## Ga4Mg7Sr3 (space group C2/m)
anisotropic Eliashberg theory in r2SCAN results
superconducting transition temperature from anisotropic Eliashberg theory with the r2SCAN functional: 0.2 K

## trimanganese silicide (Mn3Si) (space group Pm-3n), (310) slab
DFT-r2SCAN results
WF: 4.0 eV

## MoIn2O6 (space group P4_2/mnm)
r2SCAN+U results
r2SCAN+U phonon thermal conductivity in the a direction at 300 K from Boltzmann transport theory: 8.56 W m⁻¹ K⁻¹
b-axis lattice thermal conductivity κl at T = 300 K from Boltzmann transport theory at the r²SCAN+U level: 8.56 W m⁻¹ K⁻¹
lattice thermal conductivity along the c axis at 300 K (BTE, r2SCAN+U): 8.43 W m⁻¹ K⁻¹
phonon thermal conductivity κph in the direction where it is highest, from the Boltzmann equation with r2SCAN+U at 300 K: 8.56 W m⁻¹ K⁻¹
Λ50 (r2SCAN+U phonon BTE, 300 K): 23.7 nm
r2SCAN+U BTE mean phonon thermal conductivity at 300 K neglecting phonon-isotope scattering: 8.59 W m⁻¹ K⁻¹

## PtOsSc2 (space group Fm-3m)
r2SCAN+rVV10 results
enthalpy of formation: -0.9 eV per atom